compound & space group & system & method & remark & result \\
\hline
hexagonal SiC & P6$_{3}$mc & 4H structure, equitriaxial tensile stress & DFT (r2SCAN) & - & stress under hydrostatic tension at 0.8% mean linear strain 5.17 GPa; stress under hydrostatic tension at 2% mean linear strain 12.0 GPa; stress under hydrostatic tension at 4% mean linear strain 21.2 GPa; stress under hydrostatic tension at 6% mean linear strain 28.1 GPa; stress under hydrostatic tension at 8% mean linear strain 33.1 GPa; stress under hydrostatic tension at 10% mean linear strain 36.5 GPa \\
(100) silicon with a 2×1 dimer reconstruction and every dimer atom singly Cl-terminated & - & etch step (*Si)2(*SiCl)SiCl → the surface without it + SiCl2(g) (SiCl2 leaving, with its neighbour's Cl; biaxially strained by -2%), periodic slab with a lateral area of 1.14 nm² & r2SCAN+rVV10 & this method missed its lab check on desorption; for the first to leave a perfect terrace; the product is barely a minimum & desorption energy E$_{des}$ of the volatile product 0.49 eV \\
wurtzite Al0.75Sc0.25N with B on 8.33% of the cation sites & - & (0001) film at +3% biaxial strain, one quasi-random Al32Sc12B4N48 cell, single domain & DFT-LDA & not checked against measurements & elastic modulus C11 271 GPa; elastic modulus C12 124 GPa; elastic modulus C13 120 GPa; elastic modulus C33 152 GPa; elastic modulus C44 117 GPa \\
hexagonal wurtzite ZnO with 6.25% oxygen deficiency in the form of uncompensated vacancies & - & no applied stress, Zn$_{48}$O$_{45}$ supercell, polarization reversed uniformly by way of the layered hexagonal phase & DFT-LDA & not checked against measurements & ferroelectric switching barrier 139.2 meV per formula unit; end-point energy difference of the switching path (final minus initial) at fixed dopant arrangement 0.0 meV per formula unit; P$_{s}$ along c (ΔP/2) 89.8 μC/cm² \\